Calculated properties

According to r²SCAN, the rhombohedral Gd6 O12 W1 (0001) surface (space group R3̄) has an E_surf of 0.84 J/m².